Simulation summary

## (001)-oriented TiTa2Ge3Si3 surface (C2), 6.7 Å thin film
r2SCAN meta-GGA results
nearest-neighbor distance averaged over all atoms: 2.581 Å
extent of the slab's atomic coordinates along the surface normal: 4.803 Å
minimum distance between any two atoms: 2.515 Å

## (001)-oriented rock-salt yttrium monosulfide surface (Fm-3m), 10.9 Å thin film
r2SCAN meta-GGA results
nearest-neighbor distance averaged over all atoms: 2.738 Å
extent of the slab's atomic coordinates along the surface normal: 8.746 Å
minimum distance between any two atoms: 2.694 Å

## Ca2Ni2Ga3 (C2/m), (100) surface, 13.4 Å film
r2SCAN meta-GGA results
nearest-neighbor distance averaged over all atoms: 2.523 Å
extent of the slab's atomic coordinates along the surface normal: 11.71 Å
minimum distance between any two atoms: 2.388 Å

## (111)-oriented Ni6Zn2C surface (Fm-3m), 12.5 Å thin film
r2SCAN meta-GGA results
nearest-neighbor distance averaged over all atoms: 2.003 Å
extent of the slab's atomic coordinates along the surface normal: 10.68 Å
minimum distance between any two atoms: 1.831 Å

## (110)-oriented ScNiAl4 surface (P21/m), 7.6 Å thin film
r2SCAN meta-GGA results
nearest-neighbor distance averaged over all atoms: 2.477 Å
extent of the slab's atomic coordinates along the surface normal: 6.768 Å
minimum distance between any two atoms: 2.298 Å

## MgY2Sc, slab cut parallel to the (110) plane, around 7 angstroms thick, outermost magnesium swapped out for silver
DFT (PBEsol) results
nearest-neighbor distance averaged over all atoms: 3.088 Å
vertical distance between the top and bottom atoms: 4.879 Å
distance from a substituted site to the nearest host atom in the film: 2.985 Å

## (100)-oriented AgZn2GaO4 surface (I-42m), 9.6 Å thin film
HSE06 hybrid DFT results
nearest-neighbor distance averaged over all atoms: 1.907 Å
extent of the slab's atomic coordinates along the surface normal: 9.168 Å
minimum distance between any two atoms: 1.786 Å

## (100)-oriented ZrTiTe3 surface (P21/m), 13.5 Å thin film
r2SCAN meta-GGA results
nearest-neighbor distance averaged over all atoms: 2.780 Å
extent of the slab's atomic coordinates along the surface normal: 13.99 Å
minimum distance between any two atoms: 2.659 Å

## (10-11)-oriented Au4Zn surface (R-3m), 10.0 Å thin film
r2SCAN meta-GGA results
nearest-neighbor distance averaged over all atoms: 2.683 Å
extent of the slab's atomic coordinates along the surface normal: 8.998 Å
minimum distance between any two atoms: 2.561 Å

## TeSe (P212121), (010) surface, 16.4 Å film
DFT (PBEsol) results
nearest-neighbor distance averaged over all atoms: 2.604 Å
extent of the slab's atomic coordinates along the surface normal: 14.30 Å
minimum distance between any two atoms: 2.492 Å

## BaCuAs (I41md), (100) surface, 6.6 Å film
r2SCAN meta-GGA results
nearest-neighbor distance averaged over all atoms: 2.662 Å
extent of the slab's atomic coordinates along the surface normal: 4.927 Å
minimum distance between any two atoms: 2.302 Å

## (0001)-oriented Hf6In2N surface (P-3m1), 20.4 Å thin film
r2SCAN meta-GGA results
nearest-neighbor distance averaged over all atoms: 2.428 Å
extent of the slab's atomic coordinates along the surface normal: 18.21 Å
minimum distance between any two atoms: 2.203 Å

## AgCuAl (P21/m), (010) surface, 11.0 Å film
r2SCAN meta-GGA results
nearest-neighbor distance averaged over all atoms: 2.632 Å
extent of the slab's atomic coordinates along the surface normal: 9.137 Å
minimum distance between any two atoms: 2.557 Å

## TaMo10 (C2/m), (110) surface, 4.1 Å film
r2SCAN meta-GGA results
nearest-neighbor distance averaged over all atoms: 2.438 Å
extent of the slab's atomic coordinates along the surface normal: 3.120 Å
minimum distance between any two atoms: 2.370 Å

## (111)-oriented pyrite-type platinum(IV) oxide surface, 8.5 Å thin film
r2SCAN meta-GGA results
nearest-neighbor distance averaged over all atoms: 1.995 Å
extent of the slab's atomic coordinates along the surface normal: 7.680 Å
minimum distance between any two atoms: 1.957 Å

## (010)-oriented BaPdIn surface (C2/m), 4.7 Å thin film
r2SCAN meta-GGA results
nearest-neighbor distance averaged over all atoms: 2.793 Å
extent of the slab's atomic coordinates along the surface normal: 2.878 Å
minimum distance between any two atoms: 2.670 Å

## Sn2SSe3 (R-3m), 2D sheet, thickness of 2 layers
HSE06+D3 results
nearest-neighbor distance averaged over all atoms: 2.644 Å
vertical distance between the top and bottom atoms: 9.633 Å
mean interlayer spacing ⟨d⟩: 6.471 Å

## (001)-oriented NbRh surface (P2/m), 11.3 Å thin film
DFT (PBEsol) results
nearest-neighbor distance averaged over all atoms: 2.648 Å
extent of the slab's atomic coordinates along the surface normal: 9.112 Å
minimum distance between any two atoms: 2.626 Å

## IrCu3 (R-3m), (11-20) surface, 6.5 Å film
r2SCAN meta-GGA results
nearest-neighbor distance averaged over all atoms: 2.467 Å
extent of the slab's atomic coordinates along the surface normal: 5.092 Å
minimum distance between any two atoms: 2.409 Å

## (110)-oriented Nb3Ni2 surface (I4/mmm), 6.8 Å thin film
r2SCAN meta-GGA results
nearest-neighbor distance averaged over all atoms: 2.561 Å
extent of the slab's atomic coordinates along the surface normal: 4.726 Å
minimum distance between any two atoms: 2.465 Å

## Fr2TlAlF6 (Fm-3m), (110) surface, 6.4 Å film
HSE06 hybrid DFT results
nearest-neighbor distance averaged over all atoms: 2.116 Å
extent of the slab's atomic coordinates along the surface normal: 4.804 Å
minimum distance between any two atoms: 1.775 Å

## Y3Pt2Ni (P4/mmm), (101) surface, 13.0 Å film
r2SCAN meta-GGA results
nearest-neighbor distance averaged over all atoms: 2.770 Å
extent of the slab's atomic coordinates along the surface normal: 12.32 Å
minimum distance between any two atoms: 2.493 Å

## La3Ru2Cu4 (C2/m), (001) surface, 8.0 Å film
r2SCAN meta-GGA results
nearest-neighbor distance averaged over all atoms: 2.595 Å
extent of the slab's atomic coordinates along the surface normal: 5.943 Å
minimum distance between any two atoms: 2.352 Å

## (010)-oriented GaAlBAs3 surface (Cm), 3.8 Å thin film
HSE06 hybrid DFT results
nearest-neighbor distance averaged over all atoms: 2.140 Å
extent of the slab's atomic coordinates along the surface normal: 2.313 Å
minimum distance between any two atoms: 1.989 Å